1. amorphous InGaZnO4 with a low mass density of 4.75 g cm⁻³, O atom (bonded to 2 In and 1 Zn; 2.67 Å from the defect) at interstitial H (charge -1; as a hydroxyl; nearest metals Zn at 2.6 Å, In at 2.7 Å, Ga at 2.7 Å, Zn at 2.8 Å and Ga at 2.9 Å): HSE06 on r2SCAN geometries (remark: such values missed their lab check; a learned potential made the glass; metals trap two of the electrons, and in HSE06 such forms are almost never as stable as charge +1; includes a lasting rearrangement of the glass) quadrupole coupling C_Q of ¹⁷O 5.59 MHz